At the harmonic phonons (r2SCAN+U, with PBEsol+U's Born charges) level, Ni₂Si(P₂O₇)₂ (#15) shows a lowest optical phonon at Γ (negative if imaginary) by r2SCAN+U of 56 cm⁻¹, a highest phonon at Γ without the LO shift by r2SCAN+U of 1273 cm⁻¹, a lowest phonon among the waves that double the cell (negative if imaginary) by r2SCAN+U of 42 cm⁻¹, a most imaginary phonon (negative, or 0 if there is none) by r2SCAN+U of 0 cm⁻¹, a top of the phonon spectrum by r2SCAN+U of 1313 cm⁻¹ and a mean phonon frequency by r2SCAN+U of 534 cm⁻¹.
At the harmonic phonons (r2SCAN+U, with PBEsol+U's Born charges) level, Ruddlesden-Popper K₃Mn₂F₇ shows a lowest optical phonon at Γ (negative if imaginary) by r2SCAN+U of 58 cm⁻¹, a highest phonon at Γ without the LO shift by r2SCAN+U of 431 cm⁻¹, a lowest phonon among the waves that double the cell (negative if imaginary) by r2SCAN+U of -36 cm⁻¹, a most imaginary phonon (negative, or 0 if there is none) by r2SCAN+U of -36 cm⁻¹ and a top of the phonon spectrum by r2SCAN+U of 510 cm⁻¹.
At the r2SCAN+U, harmonic level, BiCu₃Co₄O₁₂ (#204) shows a lowest optical phonon at Γ (negative if imaginary) by r2SCAN+U of 87 cm⁻¹, a highest phonon at Γ without the LO shift by r2SCAN+U of 683 cm⁻¹, a lowest phonon among the waves that double the cell (negative if imaginary) by r2SCAN+U of 76 cm⁻¹, a most imaginary phonon (negative, or 0 if there is none) by r2SCAN+U of 0 cm⁻¹, a top of the phonon spectrum by r2SCAN+U of 690 cm⁻¹ and a mean phonon frequency by r2SCAN+U of 407 cm⁻¹.
At the harmonic phonons (r2SCAN+U, with PBEsol+U's Born charges) level, Na₄Ni(PO₄)₂ (#14) shows a lowest optical phonon at Γ (negative if imaginary) by r2SCAN+U of -18 cm⁻¹, a highest phonon at Γ without the LO shift by r2SCAN+U of 1121 cm⁻¹, a lowest phonon among the waves that double the cell (negative if imaginary) by r2SCAN+U of 30 cm⁻¹, a most imaginary phonon (negative, or 0 if there is none) by r2SCAN+U of -18 cm⁻¹ and a top of the phonon spectrum by r2SCAN+U of 1133 cm⁻¹.
At the harmonic phonons (r2SCAN+U, with PBEsol+U's Born charges) level, Cu₂VO₅ (#58) shows a lowest optical phonon at Γ (negative if imaginary) by r2SCAN+U of -96 cm⁻¹, a highest phonon at Γ without the LO shift by r2SCAN+U of 929 cm⁻¹, a lowest phonon among the waves that double the cell (negative if imaginary) by r2SCAN+U of -85 cm⁻¹, a most imaginary phonon (negative, or 0 if there is none) by r2SCAN+U of -96 cm⁻¹ and a top of the phonon spectrum by r2SCAN+U of 929 cm⁻¹.
According to harmonic phonons (r2SCAN+U, with PBEsol+U's Born charges), strontium nickel molybdate (#87) has a lowest optical phonon at Γ (negative if imaginary) by r2SCAN+U of 35 cm⁻¹, a highest phonon at Γ without the LO shift by r2SCAN+U of 819 cm⁻¹, a lowest phonon among the waves that double the cell (negative if imaginary) by r2SCAN+U of 29 cm⁻¹, a most imaginary phonon (negative, or 0 if there is none) by r2SCAN+U of 0 cm⁻¹, a top of the phonon spectrum by r2SCAN+U of 819 cm⁻¹ and a mean phonon frequency by r2SCAN+U of 322 cm⁻¹.
At the harmonic phonons (r2SCAN+U, with PBEsol+U's Born charges) level, Cr₈O₂₁ (#1) shows a lowest optical phonon at Γ (negative if imaginary) by r2SCAN+U of 32 cm⁻¹, a highest phonon at Γ without the LO shift by r2SCAN+U of 1090 cm⁻¹, a lowest phonon among the waves that double the cell (negative if imaginary) by r2SCAN+U of 15 cm⁻¹, a most imaginary phonon (negative, or 0 if there is none) by r2SCAN+U of 0 cm⁻¹, a top of the phonon spectrum by r2SCAN+U of 1095 cm⁻¹ and a mean phonon frequency by r2SCAN+U of 433 cm⁻¹.
According to harmonic phonons (r2SCAN+U, with PBEsol+U's Born charges), Mn₃Cr₂Si₃O₁₂ garnet has a lowest optical phonon at Γ (negative if imaginary) by r2SCAN+U of 97 cm⁻¹, a mean phonon frequency by r2SCAN+U of 443 cm⁻¹, a zero-point energy by r2SCAN+U of 82.3 meV per atom, a top of the phonon spectrum by r2SCAN+U of 1014 cm⁻¹, a root-mean-square displacement of O along one axis at 0 K by r2SCAN+U of 0.0533 Å and a mean force constant of O by r2SCAN+U of 290 N/m.
According to harmonic phonons (r2SCAN+U, with PBEsol+U's Born charges), LiV4O10 (P1) has a lowest optical phonon at Γ (negative if imaginary) by r2SCAN+U of 95 cm⁻¹, a mean phonon frequency by r2SCAN+U of 411 cm⁻¹, a zero-point energy by r2SCAN+U of 76.4 meV per atom, a top of the phonon spectrum by r2SCAN+U of 1070 cm⁻¹, a mean force constant of O by r2SCAN+U of 262 N/m and a mean frequency of O's phonons by r2SCAN+U of 439 cm⁻¹.
According to harmonic phonons (r2SCAN+U, with PBEsol+U's Born charges), SrV₃O₇ (#59) has a lowest optical phonon at Γ (negative if imaginary) by r2SCAN+U of 77 cm⁻¹, a highest phonon at Γ without the LO shift by r2SCAN+U of 1018 cm⁻¹, a lowest phonon among the waves that double the cell (negative if imaginary) by r2SCAN+U of -24 cm⁻¹, a most imaginary phonon (negative, or 0 if there is none) by r2SCAN+U of -24 cm⁻¹ and a top of the phonon spectrum by r2SCAN+U of 1058 cm⁻¹.
According to harmonic phonons (r2SCAN+U, with PBEsol+U's Born charges), Cu₂NiSiO₅ (#12) has a lowest optical phonon at Γ (negative if imaginary) by r2SCAN+U of 114 cm⁻¹, a mean phonon frequency by r2SCAN+U of 409 cm⁻¹, a zero-point energy by r2SCAN+U of 76.0 meV per atom, a top of the phonon spectrum by r2SCAN+U of 1021 cm⁻¹, a root-mean-square displacement of Cu along one axis at 0 K by r2SCAN+U of 0.0414 Å and a mean force constant of Cu by r2SCAN+U of 227.3 N/m.
At the harmonic phonons (r2SCAN+U, with PBEsol+U's Born charges) level, Sr₂CrO₃Cl (#129) shows a lowest optical phonon at Γ (negative if imaginary) by r2SCAN+U of 57 cm⁻¹, a highest phonon at Γ without the LO shift by r2SCAN+U of 668 cm⁻¹, a lowest phonon among the waves that double the cell (negative if imaginary) by r2SCAN+U of 29 cm⁻¹, a most imaginary phonon (negative, or 0 if there is none) by r2SCAN+U of 0 cm⁻¹, a top of the phonon spectrum by r2SCAN+U of 710 cm⁻¹ and a mean phonon frequency by r2SCAN+U of 275 cm⁻¹.
At the harmonic phonons (r2SCAN+U, with PBEsol+U's Born charges) level, Fe₄O₅ (#63) shows a lowest optical phonon at Γ (negative if imaginary) by r2SCAN+U of 45 cm⁻¹, a highest phonon at Γ without the LO shift by r2SCAN+U of 606 cm⁻¹, a lowest phonon among the waves that double the cell (negative if imaginary) by r2SCAN+U of 29 cm⁻¹, a most imaginary phonon (negative, or 0 if there is none) by r2SCAN+U of 0 cm⁻¹, a top of the phonon spectrum by r2SCAN+U of 617 cm⁻¹ and a mean phonon frequency by r2SCAN+U of 322 cm⁻¹.
According to harmonic phonons (r2SCAN+U, with PBEsol+U's Born charges), SrNiF4 (Cmc21) has a lowest optical phonon at Γ (negative if imaginary) by r2SCAN+U of 60 cm⁻¹, a highest phonon at Γ without the LO shift by r2SCAN+U of 508 cm⁻¹, a lowest phonon among the waves that double the cell (negative if imaginary) by r2SCAN+U of -36 cm⁻¹, a most imaginary phonon (negative, or 0 if there is none) by r2SCAN+U of -36 cm⁻¹ and a top of the phonon spectrum by r2SCAN+U of 536 cm⁻¹.
At the harmonic phonons (r2SCAN+U+rVV10, with PBEsol+U's Born charges) level, Ni3O(OH)4 (P-3m1) shows a lowest optical phonon at Γ (negative if imaginary) by r2SCAN+U of 55 cm⁻¹, a highest phonon at Γ without the LO shift by r2SCAN+U of 3805 cm⁻¹, a lowest phonon among the waves that double the cell (negative if imaginary) by r2SCAN+U of 33 cm⁻¹, a most imaginary phonon (negative, or 0 if there is none) by r2SCAN+U of -74 cm⁻¹ and a top of the phonon spectrum by r2SCAN+U of 3810 cm⁻¹.
At the harmonic phonons (r2SCAN+U, with PBEsol+U's Born charges) level, SrV4O9 (P4/n) shows a lowest optical phonon at Γ (negative if imaginary) by r2SCAN+U of 99 cm⁻¹, a highest phonon at Γ without the LO shift by r2SCAN+U of 1035 cm⁻¹, a lowest phonon among the waves that double the cell (negative if imaginary) by r2SCAN+U of 38 cm⁻¹, a most imaginary phonon (negative, or 0 if there is none) by r2SCAN+U of 0 cm⁻¹, a top of the phonon spectrum by r2SCAN+U of 1072 cm⁻¹ and a mean phonon frequency by r2SCAN+U of 399 cm⁻¹.
At the r2SCAN+U, harmonic level, LN-type zinc metatitanate (element: Zn) shows a lowest optical phonon at Γ (negative if imaginary) by r2SCAN+U of 125 cm⁻¹, a highest phonon at Γ without the LO shift by r2SCAN+U of 779 cm⁻¹, a lowest phonon among the waves that double the cell (negative if imaginary) by r2SCAN+U of 97 cm⁻¹, a most imaginary phonon (negative, or 0 if there is none) by r2SCAN+U of 0 cm⁻¹, a top of the phonon spectrum by r2SCAN+U of 786 cm⁻¹ and a mean phonon frequency by r2SCAN+U of 355 cm⁻¹.
At the harmonic phonons (r2SCAN+U, with PBEsol+U's Born charges) level, orthorhombic ferric molybdate shows a lowest optical phonon at Γ (negative if imaginary) by r2SCAN+U of 17 cm⁻¹, a highest phonon at Γ without the LO shift by r2SCAN+U of 1002 cm⁻¹, a lowest phonon among the waves that double the cell (negative if imaginary) by r2SCAN+U of 20 cm⁻¹, a most imaginary phonon (negative, or 0 if there is none) by r2SCAN+U of 0 cm⁻¹, a top of the phonon spectrum by r2SCAN+U of 1003 cm⁻¹ and a mean phonon frequency by r2SCAN+U of 385 cm⁻¹.
According to harmonic phonons (r2SCAN+U, with PBEsol's Born charges), Gd₃CuO₆ (#2) (element: Cu) has a lowest optical phonon at Γ (negative if imaginary) by r2SCAN+U of 53 cm⁻¹, a highest phonon at Γ without the LO shift by r2SCAN+U of 639 cm⁻¹, a lowest phonon among the waves that double the cell (negative if imaginary) by r2SCAN+U of 45 cm⁻¹, a most imaginary phonon (negative, or 0 if there is none) by r2SCAN+U of 0 cm⁻¹, a top of the phonon spectrum by r2SCAN+U of 651 cm⁻¹ and a mean phonon frequency by r2SCAN+U of 312 cm⁻¹.
At the harmonic phonons (r2SCAN+U, with PBEsol+U's Born charges) level, Rb2NiO2 (I4/mmm) shows a lowest optical phonon at Γ (negative if imaginary) by r2SCAN+U of 60 cm⁻¹, a highest phonon at Γ without the LO shift by r2SCAN+U of 834 cm⁻¹, a lowest phonon among the waves that double the cell (negative if imaginary) by r2SCAN+U of 38 cm⁻¹, a most imaginary phonon (negative, or 0 if there is none) by r2SCAN+U of 0 cm⁻¹, a top of the phonon spectrum by r2SCAN+U of 887 cm⁻¹ and a mean phonon frequency by r2SCAN+U of 210 cm⁻¹.
At the harmonic phonons (r2SCAN+U, with PBEsol+U's Born charges) level, Sr2Co(BO3)2 (C2/m) shows a lowest optical phonon at Γ (negative if imaginary) by r2SCAN+U of 111 cm⁻¹, a highest phonon at Γ without the LO shift by r2SCAN+U of 1257 cm⁻¹, a lowest phonon among the waves that double the cell (negative if imaginary) by r2SCAN+U of 68 cm⁻¹, a most imaginary phonon (negative, or 0 if there is none) by r2SCAN+U of 0 cm⁻¹, a top of the phonon spectrum by r2SCAN+U of 1372 cm⁻¹ and a mean phonon frequency by r2SCAN+U of 460 cm⁻¹.